Simulation summary

With DFT-PBEsol, we obtain for the (331) RhRuTi2 surface (Fm-3m) a surface energy of 2.41 J/m2.
Calculations on HgTe2 (Pa-3) with r²SCAN+rVV10 yield a density of 7.95 g/cm³, an energy above competing phases of 105 meV/atom, a cohesive energy of 1.90 eV/atom and a states at Fermi level of 0.17 per eV per atom.
Experimentally, SnTe (cubic, Fm-3m) has a formation enthalpy of -61.1 kJ/mol. With r²SCAN+rVV10, we obtain for SnTe (P63mc) a formation energy of -0.25 eV/atom.
Calculations on the (010) surface of Mg2AlF7 (P-1) with DFT-r2SCAN yield a surface energy of 0.66 J/m2.
Calculations on Cr3Co2SiN (Fd-3m) with DFT-PBEsol yield a density of 7.52 g/cm³, an energy above competing phases of -20 meV/atom and a states at Fermi level of 1.09 per eV per atom.
With DFT-r2SCAN, we obtain for the (001) Ag10Hf3Pd5Rh2 surface (P4/mmm) a surface energy of 0.93 J/m2.
With r²SCAN+U+rVV10, we obtain for NbO5V (P2_1/c) a density of 3.36 g/cm³ and an energy above competing phases of 16 meV/atom.
With DFT-r2SCAN, we obtain for Bi4GeO7Te (Pmc21) a bulk modulus of 61 GPa.